DFT results

HSE06 ΔSCF on r2SCAN+rVV10 geometries predicts that a Si atom (in Cl2HSi; bonded to H and 2 Cl, and to O of the surface) of reacted SiHCl3 (split into Cl2HSi (on Ga and O) and Cl (on Ga)) on bare (010)-oriented β-Ga2O3 surface (surface coverage 0.73 nm⁻²) (remark: its lab check passed, but had no case like this; the surface is metastable, as it has a lower form; other products may be lower) has a binding energy E_b of the silicon 2p3/2 level with respect to the vacuum level of the surface without adsorbates (calibrated to one measured line) of 109.23 eV.
r2SCAN predicts that an O atom (neighbours In at 2.09 Å (which has 6 O), In at 2.12 Å (5 O), In at 2.23 Å (5 O), In at 2.53 Å (5 O); 2.55 Å from the defect) at interstitial H (charge -1; as H on metal; nearest metals In at 1.8 Å, In at 2.0 Å, Ga at 3.2 Å, Zn at 3.3 Å and Ga at 3.5 Å) in amorphous 3:1:1 indium-gallium-zinc oxide (remark: not checked against measurements; a learned potential made the glass; usually not the lowest form at this charge; without the cell's charged background, about 0.2 eV higher per unit of positive charge; with the core hole its sign may differ) has an O 1s XPS binding energy shift (initial-state approximation) referenced to the mean of all O sites in the defect-free film of -0.56 eV and an initial-state O 1s core-level binding energy shift relative to the same atom in the defect-free structure of -0.49 eV.